When a free-standing (001) film of 10 cation layers cut from rutile (P42/mnm) TiO2 (2×2 cell, with 2 × (O replaced by 2 F) on each face per 84 Å² cell) is calculated with r²SCAN+rVV10 (remark: not checked against measurements; these methods wrongly put other TiO2 phases below rutile), the energy relative to the bulk rutile (P42/mnm) phase and free HF and H2O at 0 K is 204.1 meV per cation.